crystal, case, functional, result
alpha-quartz SiO2, "substitutional F on the O site, charge +1", r²SCAN, net atomic charge from Bader analysis for one O atom 3.6 Å from the center of the defect -1.61 e
surface-hydroxylated m-HfO2(-111) (2.3 OH_t and 2.3 OH_br per nm²), "surface O atom (bonded to 3 Hf, and to Si of the adsorbate; 1.2 Å below the adsorbate-free surface's top heavy atom) beside intact adsorbed SiF4, coverage 0.76 per nm²", r2SCAN on r2SCAN+rVV10 geometries, Bader charge on O in the ground state -1.46 e; q_Bader(O) with the core hole (hole charge included) -0.87 e
alpha-Al2O3, "O self-interstitial paired with substitutional Si on the Al site, charge +1, atom: O with 1 O at 1.42 Å, 1 Si at 1.65 Å and 1 Al at 2.19 Å, part of the defect", r²SCAN, ground-state Bader charge of O -0.83 e; Δq_Bader(O) relative to the pristine bulk 0.84 e